First-principles data

DD-r2SCAN run on 3C-SiC in F-43m, B on C's site next to N on C's site, in its lowest form at each charge (remark: not checked against measurements) finished: lowest principal value of the elastic dipole (positive if it expands the crystal) (charge 0) = 3.0 eV, middle principal value of the elastic dipole (positive if it expands the crystal) (charge 0) = 3.2 eV, highest principal value of the elastic dipole (positive if it expands the crystal) (charge 0) = 3.7 eV